At the r²SCAN+U level, rhombohedral CrFeO₆Rh₂ in R3 shows a formation energy of -1.50 eV/atom.

At the r²SCAN+rVV10 level, BiBeCl5 in P21/c shows a formation energy of -1.39 eV/atom.

At the HSEsol level, monoclinic Ag₂SSe₂Te in P2₁/c shows a formation energy of -0.06 eV/atom.

At the PBEsol level, V3Co in Pm-3n shows a formation energy of -0.23 eV/atom.

At the r²SCAN+U level, monoclinic cesium chromium tribromide in C2/c shows a formation energy of -1.45 eV/atom.

According to r2SCAN, Ba6Sr4O in P-4 has a formation energy of -0.49 eV/atom.

At the r2SCAN level, GdPS in Pnma shows a formation energy of -1.76 eV/atom.

According to PBE, rhombohedral KLuTe₂ in R3̄m has a formation energy of -1.33 eV/atom.